Computed values

With DFT-r2SCAN, we obtain for CrNb15O13 [P4/mmm] (remark: the magnetic order is undecided) a maximum on-site magnetic moment of 3.02 μB, a saturation magnetization of 0.09 T, an absolute spin polarisation at the Fermi level of 9 % and an energy by which FM order is favored over the best competing order of 2 meV per magnetic atom. Calculations on Co2Al2S5 [R3m] with r²SCAN+rVV10 yield a maximum on-site magnetic moment of 2.34 μB, a saturation magnetization of 0.00 T and an energy by which FM order is favored over the best competing order of -128 meV per magnetic atom.